Computed values

zinc tin selenide Zn2SnSe4 (I-42m), tin-site antimony, on 1 of 5 sublattice sites | r2SCAN | lattice constant a: 5.676 Å | lattice constant c: 11.26 Å | mean distance from the doped site to its 4 nearest neighbours: 2.653 Å | change in volume per atom: 0.328 %